Task: estimate the HSE06 result for MgFeF4 (C2/c).
Answer: heat of formation -3.09 eV per atom

Task: estimate the LDA result for HfNi5 (F-43m) (remark: doubtful: it includes the strain energy of another functional's geometry).
Answer: heat of formation -0.38 eV per atom

Task: estimate the r²SCAN result for SrMgLaIn (F-43m).
Answer: heat of formation -0.36 eV per atom

Q: What does PBEsol give for Ca6TiO8 (Fm-3m)?
A: The heat of formation is -3.13 eV per atom.